Computed values

orthorhombic LaScS3 (Pnma, #62); r2SCAN shifted to the HSE06 gap; long-wavelength refractive index: 2.74; high-frequency dielectric constant ε_∞: 7.51; real part of the complex refractive index at 589 nm: 3.03; birefringence in the long-wavelength limit: 0.060; birefringence Δn at 589 nm: 0.071; photon energy hν at the 1 per micron onset of direct absorption: 2.44 eV
monoclinic C14H14Cl2CuN2O (P2_1, #4); r2SCAN+rVV10 shifted to the HSE06 gap; long-wavelength refractive index: 1.79; high-frequency dielectric constant ε_∞: 3.21; real part of the complex refractive index at 589 nm: 1.84; birefringence in the long-wavelength limit: 0.296; birefringence Δn at 589 nm: 0.330; V_d: 22
trigonal KNaTeBr6 (P312, #149); r2SCAN shifted to the HSE06 gap with spin–orbit coupling; long-wavelength refractive index: 2.10; high-frequency dielectric constant ε_∞: 4.39; real part of the complex refractive index at 589 nm: 2.30; birefringence in the long-wavelength limit: 0.004; birefringence Δn at 589 nm: 0.015; V_d: 5.6
Y4Se5S (C2/m); r2SCAN+rVV10 shifted to the HSE06 gap; long-wavelength refractive index: 2.53; high-frequency dielectric constant ε_∞: 6.39; real part of the complex refractive index at 589 nm: 2.75; birefringence in the long-wavelength limit: 0.119; birefringence Δn at 589 nm: 0.143; photon energy hν at the 1 per micron onset of direct absorption: 2.87 eV
trigonal CsTlMoCl6 (P312, #149); r2SCAN+U+rVV10 shifted to the HSE06 gap; long-wavelength refractive index: 1.94; high-frequency dielectric constant ε_∞: 3.78; real part of the complex refractive index at 589 nm: 1.91; birefringence in the long-wavelength limit: 0.208; birefringence Δn at 589 nm: 0.008; photon energy hν at the 1 per micron onset of direct absorption: 1.22 eV
Na3Sr3Sb2P (P-62m); r2SCAN+rVV10 shifted to the HSE06 gap; long-wavelength refractive index: 2.76; high-frequency dielectric constant ε_∞: 7.62; real part of the complex refractive index at 589 nm: 3.40; birefringence in the long-wavelength limit: 0.006; birefringence Δn at 589 nm: 0.027; photon energy hν at the 1 per micron onset of direct absorption: 1.83 eV
monoclinic ordered Sc2Se0.5S2.5 (C2/m, #12); r2SCAN shifted to the HSE06 gap; long-wavelength refractive index: 2.66; high-frequency dielectric constant ε_∞: 7.08; real part of the complex refractive index at 589 nm: 2.91; birefringence in the long-wavelength limit: 0.181; birefringence Δn at 589 nm: 0.267; photon energy hν at the 1 per micron onset of direct absorption: 2.58 eV
orthorhombic K3Al2Bi3 (Cmcm, #63); r2SCAN shifted to the HSE06 gap with spin–orbit coupling; long-wavelength refractive index: 3.27; high-frequency dielectric constant ε_∞: 10.7; real part of the complex refractive index at 589 nm: 3.51; birefringence in the long-wavelength limit: 0.843; birefringence Δn at 589 nm: 0.491; photon energy hν at the 1 per micron onset of direct absorption: 0.83 eV
hexagonal K2CrF6; r2SCAN+U shifted to the HSE06 gap; long-wavelength refractive index: 1.53; high-frequency dielectric constant ε_∞: 2.34; real part of the complex refractive index at 589 nm: 1.55; birefringence in the long-wavelength limit: 0.012; birefringence Δn at 589 nm: 0.013; V_d: 38
tetragonal BiGaRuO6 (P4_2nm, #102); r2SCAN shifted to the HSE06 gap; long-wavelength refractive index: 3.07; high-frequency dielectric constant ε_∞: 9.44; real part of the complex refractive index at 589 nm: 2.64; birefringence in the long-wavelength limit: 1.063; birefringence Δn at 589 nm: 0.681; photon energy hν at the 1 per micron onset of direct absorption: 1.09 eV
delafossite LaCuO2 (R-3m); r2SCAN shifted to the HSE06 gap; long-wavelength refractive index: 2.03; high-frequency dielectric constant ε_∞: 4.14; real part of the complex refractive index at 589 nm: 2.11; birefringence in the long-wavelength limit: 0.120; birefringence Δn at 589 nm: 0.152; V_d: 17
rhombohedral Y6BiO12 (R-3, #148); r2SCAN shifted to the HSE06 gap; long-wavelength refractive index: 2.25; high-frequency dielectric constant ε_∞: 5.07; real part of the complex refractive index at 589 nm: 2.15; birefringence in the long-wavelength limit: 0.518; birefringence Δn at 589 nm: 0.811; photon energy hν at the 1 per micron onset of direct absorption: 1.52 eV
orthorhombic In4Te3 (Pnnm, #58); r2SCAN+rVV10 shifted to the HSE06 gap; long-wavelength refractive index: 4.04; high-frequency dielectric constant ε_∞: 16.4; real part of the complex refractive index at 589 nm: 4.61; birefringence in the long-wavelength limit: 0.402; birefringence Δn at 589 nm: 0.369; photon energy hν at the 1 per micron onset of direct absorption: 0.51 eV
monoclinic K2CaThO4 (P2/m, #10); r2SCAN shifted to the HSE06 gap; long-wavelength refractive index: 1.79; high-frequency dielectric constant ε_∞: 3.20; real part of the complex refractive index at 589 nm: 1.82; birefringence in the long-wavelength limit: 0.074; birefringence Δn at 589 nm: 0.079; V_d: 42
tetragonal La2Be2SiO7 (P-42_1m, #113); r2SCAN shifted to the HSE06 gap; long-wavelength refractive index: 1.83; high-frequency dielectric constant ε_∞: 3.34; real part of the complex refractive index at 589 nm: 1.85; birefringence in the long-wavelength limit: 0.028; birefringence Δn at 589 nm: 0.030; V_d: 58
monoclinic K3Ba2UTe6 (C2/m, #12); r2SCAN+rVV10 shifted to the HSE06 gap; long-wavelength refractive index: 2.47; high-frequency dielectric constant ε_∞: 6.08; real part of the complex refractive index at 589 nm: 2.50; birefringence in the long-wavelength limit: 0.110; birefringence Δn at 589 nm: 0.227; photon energy hν at the 1 per micron onset of direct absorption: 1.44 eV
monoclinic RaCoTeO6 (C2, #5); r2SCAN+U shifted to the HSE06 gap; long-wavelength refractive index: 2.07; high-frequency dielectric constant ε_∞: 4.28; real part of the complex refractive index at 589 nm: 2.18; birefringence in the long-wavelength limit: 0.142; birefringence Δn at 589 nm: 0.190; V_d: 12
CsRb3Cu2P2 (Pm); r2SCAN+rVV10 shifted to the HSE06 gap; long-wavelength refractive index: 2.44; high-frequency dielectric constant ε_∞: 5.95; real part of the complex refractive index at 589 nm: 2.85; birefringence in the long-wavelength limit: 0.305; birefringence Δn at 589 nm: 0.678; photon energy hν at the 1 per micron onset of direct absorption: 1.95 eV
Sr2CdRhO6 (P21/c); r2SCAN shifted to the HSE06 gap; long-wavelength refractive index: 2.86; high-frequency dielectric constant ε_∞: 8.16; real part of the complex refractive index at 589 nm: 2.80; birefringence in the long-wavelength limit: 0.036; birefringence Δn at 589 nm: 0.398; photon energy hν at the 1 per micron onset of direct absorption: 1.60 eV
erythrosiderite (K2FeCl5·H2O); r2SCAN+U shifted to the HSE06 gap; long-wavelength refractive index: 1.74; high-frequency dielectric constant ε_∞: 3.01; real part of the complex refractive index at 589 nm: 1.80; birefringence in the long-wavelength limit: 0.058; birefringence Δn at 589 nm: 0.071; V_d: 14 [observed: refractive index 1.75 (erythrosiderite, at 589 nm, single tabulated value)]
orthorhombic BaCoN (Pnma, #62); r2SCAN shifted to the HSE06 gap; long-wavelength refractive index: 3.10; high-frequency dielectric constant ε_∞: 9.59; real part of the complex refractive index at 589 nm: 3.43; birefringence in the long-wavelength limit: 0.555; birefringence Δn at 589 nm: 0.248; photon energy hν at the 1 per micron onset of direct absorption: 0.99 eV
monoclinic C12H8Cl2FeN4 (P2_1/c, #14); r2SCAN+rVV10 shifted to the HSE06 gap; long-wavelength refractive index: 1.87; high-frequency dielectric constant ε_∞: 3.49; real part of the complex refractive index at 589 nm: 2.05; birefringence in the long-wavelength limit: 0.416; birefringence Δn at 589 nm: 0.712; photon energy hν at the 1 per micron onset of direct absorption: 2.30 eV
monoclinic Nd2NI3 (C2/m, #12); r2SCAN+rVV10 shifted to the HSE06 gap; long-wavelength refractive index: 2.29; high-frequency dielectric constant ε_∞: 5.23; real part of the complex refractive index at 589 nm: 2.44; birefringence in the long-wavelength limit: 0.097; birefringence Δn at 589 nm: 0.107; photon energy hν at the 1 per micron onset of direct absorption: 2.27 eV
orthorhombic BaCoO2Cl (Cmcm, #63); r2SCAN+U shifted to the HSE06 gap; long-wavelength refractive index: 1.83; high-frequency dielectric constant ε_∞: 3.36; real part of the complex refractive index at 589 nm: 1.88; birefringence in the long-wavelength limit: 0.276; birefringence Δn at 589 nm: 0.319; V_d: 24